Computed values

We ran HSE06 on r2SCAN geometries on an O atom (bonded to 2 In, 1 Ga and 1 Zn at 1.86 to 2.49 Å) in low-density amorphous structure of InGaZnO4 at 5.53 grams per cubic centimetre (defect-free, quenched sample 1) (remark: such values missed their lab check; a learned potential made the glass) and found that its nuclear quadrupole coupling constant C_Q of ¹⁷O is 3.84 MHz.

We ran PBEsol on HSE06 geometries on oxygen-site carbon in baddeleyite (ZrO2) (charge -1, spin 1/2, on the O site with 4 Zr at a mean 2.21 Å, about C1 symmetry, nucleus: O with 3 Zr at 2.05 to 2.17 Å, 2.96 Å from the atom with the most spin) (remark: this charge is never the stable one) and found that its isotropic hyperfine parameter a for ¹⁷O is -5.30 MHz, its ¹⁷O anisotropic hfi parameter (A∥ − a)/2 is -3.88 MHz, its nuclear quadrupole coupling constant of ¹⁷O is -0.55 MHz and its spin density integrated over the atom's Voronoi cell is 0.026 electrons.

When HfO2:Ca (Pca2₁, 3.12% cation-site substitution, 1.56% of O sites vacant for charge balance) ((111) film at +3% biaxial strain, one quasi-random Hf31CaO63 cell, single domain, axis 1 the long one and 3 along the polarization as counted from fluorite) is calculated with DFT-PBEsol (remark: not checked against measurements; functionals disagree widely), the stress-form piezoelectric constant (e33) is -1.39 C m⁻².

When Si–C bond cleavage by aqueous F⁻ in the low-k organosilicate cluster model Si(OSiH3)3-CH3 (3 further explicit waters, etchant at 1 mol/L, associative path) is calculated with r2SCAN-D4/SMD//B3LYP-D4 (remark: this method missed its lab check; B3LYP-D4 and ωB97M-V disagree, so the saddle may be misplaced), the Δ‡G at 25 °C (greatest increase from the reactants or any preceding local minimum) is 173.4 kJ mol⁻¹ and the log10 k (Eyring, per bond, k in s⁻¹, 25 °C, 1 M etchant) is -17.6.

When a gain peak (mostly the O-H stretch of weakly hydrogen-bonded OH bonded to Si; the lower in wavenumber of 2 such) in the infrared difference spectrum (after less before, reacting groups only, field normal to the surface, 20 cm-1 line width) of the step O-H* + HfCl4 → O-HfCl3* + HCl on amorphous SiO2 surface with 4.1 OH groups per nm² (1.5 nm² cell) is calculated with r2SCAN+rVV10 (remark: not checked against measurements; one small patch, and a learned potential made the glass; the product may have lower forms), the IR intensity gain per cell, expressed as a single line of equal peak height is 120 km/mol.

We ran B3LYP-D4/C-PCM on the aqueous-phase reaction in which H2O2 oxidizes the Si-H bond of a SiH2(GeH3)-H cluster used to model SiGe (3 further explicit waters, etchant at 1 mol/L, multistep oxidation) (remark: this method missed its lab check) and found that its Gibbs free energy increase at 25 °C between the two points that define the ωB97M-V barrier is 131.8 kJ mol⁻¹.

When migration of the molybdenum interstitial in monoclinic HfO2 (space group P21/c, no. 14) (path: the lowest for long-range travel along one line, charge +2) is calculated with DFT-r2SCAN (remark: a rival form or path lies close; not checked against measurements), the pressure derivative of the migration barrier, dE_m/dP is 10.8 Å^3.

When a Ga atom (neighbours O at 1.84, 1.86, 1.87 and 1.89 Å; nearest metal In at 3.06 Å; 2.47 Å from the defect) at interstitial H (charge 0; as H on metal; nearest metals In at 1.9 Å, Ga at 2.5 Å, In at 3.0 Å, Zn at 3.2 Å and In at 3.3 Å) in amorphous 2:1:1 indium-gallium-zinc oxide is calculated with LAK on r2SCAN geometries (remark: a learned potential made the glass; the structure isn't a minimum in HSE06; this form is never the stable one in HSE06), the local s spin magnetization inside the PAW sphere is -0.002 electrons, the p-orbital spin population in the atom's PAW sphere is -0.003 electrons and the d-orbital spin population in the atom's PAW sphere is 0.000 electrons.

When an O atom (neighbours Ga at 1.82 Å (which has 4 O), Zn at 1.87 Å (4 O), Zn at 1.95 Å (5 O); 2.42 Å from the defect) at interstitial H (charge 0; as H on metal; nearest metals Zn at 1.6 Å, Zn at 1.8 Å, Zn at 2.4 Å, Zn at 3.2 Å and Zn at 3.3 Å) in amorphous In-Ga-Zn oxide (In:Ga:Zn = 5:1:6) is calculated with DFT-r2SCAN (remark: a learned potential made the glass; the structure isn't a minimum in HSE06; this form is never the stable one in HSE06), the isotropic component of the ¹⁷O hyperfine tensor is -29.1 MHz, the ¹⁷O hyperfine coupling Axx (smallest-magnitude principal value) is -7.3 MHz, the ¹⁷O HFC tensor principal value of intermediate magnitude is -7.7 MHz and the largest-magnitude principal component of the oxygen-17 hyperfine interaction is -72.4 MHz.

When interstitial O in amorphous In-Ga-Zn oxide (In:Ga:Zn = 1:4:1) (at a site where it rests at charge 0 as a peroxide ion, with O bonded to Ga at 1.92 Å, Ga at 1.95 Å, and O bonded to Zn at 2.07 Å, In at 2.25 Å) is calculated with DFT-r2SCAN (remark: a learned potential made the glass; not checked against measurements, and a related check on crystals missed; a single hole may be bound too weakly; one site in one model), the effective correlation energy U_eff is -0.04 eV.

We ran transition-state theory on rev-vdW-DF2//r2SCAN+rVV10 on MoOCl4 adsorbed on a full inhibitor layer of acetic acid (bound by AcOH → C2H3O2* + ½ H2; 5.6 per nm²), less one molecule per cell, on bare (100) face of TiN (1.78 nm² cell) (remark: not checked against measurements; with estimated vibrations) and found that its Arrhenius activation energy for molecular desorption (400 °C) is 3.02 eV, its base-10 logarithm of the rate constant for desorption of the intact molecule in s⁻¹ at 250 °C is -10.2, its base-10 logarithm of the rate constant for desorption of the intact molecule in s⁻¹ at 400 °C is -3.7 and its base-10 logarithm of the rate constant for desorption of the intact molecule in s⁻¹ at 550 °C is 0.4.

We ran r2SCAN+rVV10 on one H2 molecule in amorphous Al2O3 (at one cell's bottleneck, in a ring of 4 Al and 4 O atoms, centred 1.88 Å from the nearest atom of the undisturbed glass, closest contact H to O 1.99 Å) (remark: not checked against measurements; a learned potential made the glass) and found that its energy barrier for permeation from the gas phase to the highest saddle point on the most favourable path through the glass is 2.03 eV, its energy barrier for diffusion along the easiest path through the glass (highest point minus lowest-energy site) is 1.86 eV and its ZPE correction to the permeation barrier is 0.22 eV.

We ran RPBE-D3//r2SCAN+rVV10 on SiMe3Cl adsorbed on bare Cu2O(111) (coverage 0.81 per nm², intact) (remark: not checked against measurements; at best metastable, as a reacted form is lower in r2SCAN+rVV10) and found that its adsorption energy, defined as E(adsorbate/surface) − E(surface) − E(free adsorbate) is -1.02 eV.

When the reaction AsH3(g) → AsH2* + H* (dissociative adsorption; AsH2 goes to the Ga atom and H to the As atom) at two top atoms that surface each other across a trough (bare Ga and bare As) on clean GaAs(110) surface (1.35 nm² cell) is calculated with transition-state theory on ωB97M-V//r2SCAN+rVV10 (remark: r2SCAN+rVV10 missed its lab check on barriers), the log10 of the reaction rate per free site in s⁻¹ from the gas at 1 Torr and 400 °C is 1.6, the log10 of the reaction rate per free site in s⁻¹ from the gas at 1 Torr and 550 °C is 1.8, the log10 of the reaction rate per free site in s⁻¹ from the gas at 1 Torr and 700 °C is 2.0, the log10(k/s⁻¹) from the adsorbed state at 400 °C is 7.3, the log10(k/s⁻¹) from the adsorbed state at 550 °C is 8.2 and the log10(k/s⁻¹) from the adsorbed state at 700 °C is 8.9.

We ran PBE0-D3(BJ)//ωB97X-D3(BJ) on the reaction of CuI with HCOOH to form Cu(HCOO) and HI in the gas phase (remark: the same calculation in ωB97M-V missed its lab check on transition metals' reaction enthalpies) and found that its enthalpy of reaction at 298 K is 93.4 kJ mol⁻¹.

We ran RPBE on rescaled r2SCAN geometries on a free-standing 1.73 nm thick (100) film of Mo (space group Im-3m) (11 atomic layers) and found that its DOS at EF is 0.805 states/(eV atom).

When MoF adsorbed on the (110) facet of Mo3Si with Si as the terminating layer is calculated with r2SCAN+rVV10//rev-vdW-DF2 (remark: the same calculation in rev-vdW-DF2 missed its lab check), the E_form (ref. Mo(s), HF(g), H2(g)) is -0.48 eV.

When the reaction Ru(EtCp)2 → C14H17Ru* + H* (by C-H scission; Ru(EtCp)2 = bis(ethylcyclopentadienyl)ruthenium) at a full inhibitor layer of hexanethiol (bound by HexSH → C6H13S* + ½ H2; 6.1 per nm²), less one molecule per cell, on bare copper(111) (1.48 nm² cell, gas at 10 Pa) is calculated with transition-state theory on rev-vdW-DF2//r2SCAN+rVV10 (remark: not checked against measurements; a higher saddle may lie on the way; an unconfirmed saddle; assumes that the H is carried off; the inhibitors move aside, over an unknown barrier; with estimated vibrations), the log10 of net reaction events per site per second at 150 °C, disregarding competing reactions is -30.7, the log10 of net reaction events per site per second at 250 °C, disregarding competing reactions is -25.0 and the log10 of net reaction events per site per second at 350 °C, disregarding competing reactions is -21.0.

When Co(PF3)* → Co* + PF3* on the Co/Si-terminated CoSi(100) surface is calculated with harmonic transition-state theory on rev-vdW-DF2 (remark: this method missed its lab check on barriers), the base-10 logarithm of the forward reaction rate constant in s⁻¹ at 200 °C is 8.0, the base-10 logarithm of the forward reaction rate constant in s⁻¹ at 300 °C is 8.8, the base-10 logarithm of the forward reaction rate constant in s⁻¹ at 400 °C is 9.4 and the log10 of the reverse rate constant in s⁻¹ at 300 °C, per site at unit coverages is 9.0.

We ran r2SCAN+rVV10 on atomic Cl adsorbed on a free monolayer of h-BN (coverage 0.74 per nm²) and found that its substrate deformation energy E_def,sub is 0.05 eV, its interaction energy (E_int) of the distorted fragments, adsorbate and surface is -0.70 eV, its non-local dispersion part of the adsorption energy is -0.10 eV, its change in zero-point energy upon adsorption is 0.02 eV and its highest adsorbate harmonic frequency is 153 1/cm.

We ran r2SCAN+rVV10 on the removal of one surface atom as GaF3(g) on initially bare GaN(10-10), after adsorbing 18.3 F per nm² (0.99 nm² cell) (remark: not checked against measurements; a rebuilt layer, which a real surface needn't reach; an upper bound) and found that its minimum removal energy over the sites sampled, any ligands coming from the surface is 3.12 eV.

We ran DFT-PBEsol on Cu migration by the interstitial mechanism in 3C-SiC (space group F-43m) (path: the lowest for long-range travel, charge +1) (remark: not checked against measurements) and found that its E_mig is 1.69 eV, its pressure derivative of the migration barrier, dE_m/dP is 1.8 Å^3, its strain derivative of the migration barrier for biaxial strain in the (001) plane (tensile positive) is -32 meV/%, its smallest signed change in migration barrier per unit tensile strain over all orientations, uniaxial stress along [110] is -48 meV/% and its max. dE_m/dε over orientations (uniaxial stress ∥ [110], tensile ε > 0) is 14 meV/%.

When the intermediate in the aqueous cleavage of the Si-O bond of Si(CH3)(OH)2-OSi(OH)3 (a cluster model of a low-k organosilicate) by acid hydrolysis with H3O⁺ (3 further explicit waters, etchant at 1 mol/L, associative path; at this point: adduct) is calculated with B3LYP-D4/C-PCM, the silicon–oxygen separation along the bond to the leaving group is 1.911 Å.

When a regular Hf-O bond near the interface of HfO2/nitrided SiO2 on Si(001) (1.1 Å into the amorphous SiO2 from interface 2, the first interface of SiO2 with HfO2, total charge 0, reaction: Hf-O + H2 → Hf-H + H-O) is calculated with DFT-r2SCAN (remark: one path at one site in one model; the bonds that change differ from those named; an end point may not be fully relaxed; not checked against measurements), the activation energy of the forward reaction is 2.50 eV, the backward barrier is 0.77 eV and the total-energy change from initial to final state is 1.73 eV.

When the nickel–aluminum complex (Ni_i–Al_Si) in diamond cubic Si (space group Fd-3m, no. 227) (charge 0, spin 1/2, about Cs symmetry, nucleus: Si with 4 Si at 2.34 to 2.45 Å and 1 Ni at 2.38 Å, 2.38 Å from the atom with the most spin, mean of 2 alike) is calculated with DFT-HSE06 (remark: the isotropic part lacks core polarization), the smallest-magnitude principal value of the ²⁹Si hyperfine tensor is 12.9 MHz, the middle principal silicon-29 HFC value by magnitude is 14.5 MHz and the ²⁹Si A-tensor eigenvalue of greatest magnitude is 18.2 MHz.

We ran ωB97X-D3(BJ) on gaseous ReBr2⁺ (quintet, cation of: rhenium dibromide) and found that its harm. freq. (mode 1/3, ascending) is 60 1/cm, its harm. freq. (mode 2/3, ascending) is 314 1/cm and its harm. freq. (mode 3/3, ascending) is 342 1/cm.

We ran r2SCAN+rVV10 on a Si atom (bonded to 2 N and 2 C) of gaseous bis(dimethylamino)dimethylsilane (SiMe2(NMe2)2) (isolated molecule) and found that its internuclear distance of the silicon-nitrogen bond is 1.72 Å and its internuclear distance of the silicon-carbon bond is 1.87 Å.

When the gas-phase dissociative ionization e⁻ + nPrSH → CH3CH2CH2S⁺ (rearranged) + H + 2 e⁻ (parent molecule: 1-propanethiol) is calculated with B2GP-PLYP-D3(BJ)//ωB97X-D3(BJ) (remark: not checked against measurements), the reaction threshold energy from thermochemistry at 0 K is 10.51 eV.

When monoclinic HfO2, space group P21/c, with Y on 12.5% and Nb on 12.5% of cation sites (stress-free, one quasi-random Hf24Y4Nb4O64 cell) is calculated with DFT-PBEsol (remark: not checked against measurements), the relative energy (polar Pca2_1 phase = 0) is -41.0 meV per formula unit.

When a periodic stack of TiO2 and GeO2 (101) layers sharing one rutile lattice (2 and 1 cation planes in turn, stress-free, space group P21/c) is calculated with r2SCAN+rVV10 (remark: not checked against measurements), the mean bond distance around Ti is 1.943 Å, the shortest Ti–ligand distance is 1.861 Å, the effective coordination number (ECN) of titanium is 5.8, the maximum displacement of titanium atoms from their ideal sites is 0.14 Å, the mean bond distance around Ge is 1.900 Å and the shortest Ge–ligand distance is 1.870 Å.

We ran PBE0-D3(BJ) on gaseous ZnMe(O2CH) and found that its dipole moment is 0.24 D, its E(HOMO) is -8.15 eV, its theoretical E_LUMO − E_HOMO is 7.64 eV, its zero-point correction is 154.9 kJ mol⁻¹, its entropy at 298 K and standard pressure is 345 J/(mol K) and its ω of the strongest IR band (harmonic) is 1626 1/cm.

We ran B3LYP-D4/C-PCM on the second transition state in the aqueous cleavage of the Si-Si bond of Si(OH)F2-SiH3 (a cluster model of silicon) by HF2⁻ (3 further explicit waters, etchant at 1 mol/L, associative path; at this point: Si-F forms and 3 H transfers) and found that its Si-Si bond distance (bond to the leaving group) is 2.369 Å, its unsigned wavenumber of the imaginary mode is 229 1/cm, its Si-F distance (forming bond) is 2.170 Å and its angle of the bond being formed to the leaving-group bond is 80 °.